Crystal, Symmetry, Functional, Result
LiCuNpTe3, Pmma, r2SCAN+rVV10, nearest neighbours (Cu–Te) 2.61 Å; nearest neighbours (Li–Te) 2.91 Å; nearest neighbours (Np–Te) 3.03 Å
La8Al3Ge9, C2/m, DFT (r2SCAN), nearest neighbours (Ge–Ge) 2.64 Å; nearest neighbours (Al–Ge) 2.72 Å; nearest neighbours (La–Ge) 3.13 Å
CsPuSnF6, P1, DFT (r2SCAN), nearest neighbours (Sn–F) 2.11 Å; nearest neighbours (Pu–F) 2.24 Å; nearest neighbours (Cs–F) 2.87 Å
Hf4AlAsN2, P-6m2, DFT (r2SCAN), nearest neighbours (Hf–N) 2.26 Å; nearest neighbours (Hf–As) 2.67 Å; nearest neighbours (Hf–Al) 2.94 Å
Rb3Zn2F8, R-3m, DFT (r2SCAN), nearest neighbours (Zn–F) 1.85 Å; nearest neighbours (Rb–F) 2.73 Å
Mg4Pd5Au4, I4/m, DFT (r2SCAN), nearest neighbours (Mg–Pd) 2.66 Å; nearest neighbours (Mg–Au) 2.77 Å
PuCl5F, Imm2, r2SCAN+rVV10, nearest neighbours (Cl–Cl) 2.29 Å; nearest neighbours (Pu–F) 2.30 Å; nearest neighbours (Pu–Cl) 2.48 Å
CaGaGe3, P21/m, DFT (r2SCAN), nearest neighbours (Ge–Ge) 2.46 Å; nearest neighbours (Ga–Ge) 2.48 Å; nearest neighbours (Ca–Ge) 3.06 Å
Mg2Pd3As, R-3m, DFT (r2SCAN), nearest neighbours (Pd–As) 2.49 Å; nearest neighbours (Mg–Pd) 2.85 Å
SmScGe2O7, C2, DFT (r2SCAN), nearest neighbours (Ge–O) 1.74 Å; nearest neighbours (Sc–O) 2.07 Å; nearest neighbours (Sm–O) 2.28 Å
RbTl2UI6, R3, r2SCAN+U, nearest neighbours (U–I) 3.15 Å; nearest neighbours (Tl–I) 3.47 Å; nearest neighbours (Rb–I) 3.61 Å
CsYZnCl6, P312, r2SCAN+rVV10, nearest neighbours (Zn–Cl) 2.47 Å; nearest neighbours (Y–Cl) 2.64 Å; nearest neighbours (Cs–Cl) 3.43 Å
MnZn6, R-3m, DFT (r2SCAN), nearest neighbours (Zn–Zn) 2.49 Å; nearest neighbours (Mn–Zn) 2.65 Å
Ba5Pd2Ag, I4/mcm, DFT (r2SCAN), nearest neighbours (Pd–Pd) 2.91 Å; nearest neighbours (Ba–Pd) 3.35 Å; nearest neighbours (Ba–Ag) 3.70 Å
Ca2Au4Ga3Ge, P-4m2, DFT (r2SCAN), nearest neighbours (Au–Ga) 2.50 Å; nearest neighbours (Au–Ge) 2.62 Å; nearest neighbours (Ca–Au) 3.33 Å
K2Mg2Se2S, C2/m, r2SCAN+rVV10, nearest neighbours (Mg–S) 2.35 Å; nearest neighbours (Mg–Se) 2.60 Å; nearest neighbours (K–S) 3.11 Å
NH4Fe(SO4)2·2H2O, P1, r2SCAN+U+rVV10, nearest neighbours (H–O) 0.97 Å; nearest neighbours (N–H) 1.02 Å; nearest neighbours (S–O) 1.44 Å; nearest neighbours (Fe–O) 1.98 Å
Ta2Pt3Se8, Pbam, DFT (r2SCAN), nearest neighbours (Pt–Se) 2.44 Å; nearest neighbours (Ta–Se) 2.57 Å
Ni2Ru2Ir, P21/m, DFT (r2SCAN), nearest neighbours (Ni–Ni) 2.53 Å; nearest neighbours (Ni–Ru) 2.54 Å; nearest neighbours (Ru–Ir) 2.55 Å
C12H13ClN2O4, P-1, r2SCAN+rVV10, nearest neighbours (H–Cl) 2.18 Å
Yb2O2(CO3), Cmcm, DFT (r2SCAN), nearest neighbours (C–O) 1.27 Å; nearest neighbours (Yb–O) 2.22 Å
V5Mn4Fe, P4/mmm, DFT (r2SCAN), nearest neighbours (V–Fe) 2.57 Å; nearest neighbours (V–Mn) 2.57 Å
KMo2O2F9, P2/c, r2SCAN+rVV10, nearest neighbours (Mo–O) 1.66 Å; nearest neighbours (Mo–F) 1.86 Å; nearest neighbours (K–F) 2.74 Å
C6H18B3Cl6N3Si3, R3c, r2SCAN+rVV10, nearest neighbours (N–H) 1.01 Å; nearest neighbours (H–C) 1.09 Å; nearest neighbours (N–B) 1.43 Å; nearest neighbours (Si–C) 1.84 Å; nearest neighbours (Si–Cl) 2.07 Å
tetragonal BaGd2Mn2O7, P42/mnm, r2SCAN+U, nearest neighbours (Mn–O) 1.98 Å; nearest neighbours (Gd–O) 2.22 Å; nearest neighbours (Ba–O) 2.70 Å
Y2Fe2Al, P4/mbm, DFT (r2SCAN), nearest neighbours (Fe–Fe) 2.30 Å; nearest neighbours (Fe–Al) 2.79 Å; nearest neighbours (Y–Fe) 2.89 Å
Ba12SrAu6, Im-3, DFT (r2SCAN), nearest neighbours (Au–Au) 2.96 Å; nearest neighbours (Ba–Au) 3.24 Å; nearest neighbours (Ba–Sr) 4.46 Å
Na3NdHo2Se6, C2/m, r2SCAN+rVV10, nearest neighbours (Ho–Se) 2.85 Å; nearest neighbours (Nd–Se) 2.94 Å; nearest neighbours (Na–Se) 2.95 Å
HfCoC, P-62m, DFT (r2SCAN), nearest neighbours (Co–C) 2.16 Å; nearest neighbours (Hf–C) 2.43 Å
KSnSb, P63mc, r2SCAN+rVV10, nearest neighbours (Sn–Sb) 2.90 Å; nearest neighbours (K–Sb) 3.53 Å
ThPu2O6, P-3m1, r2SCAN+U, nearest neighbours (Pu–O) 2.35 Å; nearest neighbours (Th–O) 2.38 Å
C9H6O3W, P21/m, r2SCAN+rVV10, nearest neighbours (H–C) 1.08 Å; nearest neighbours (C–O) 1.16 Å; nearest neighbours (W–C) 1.95 Å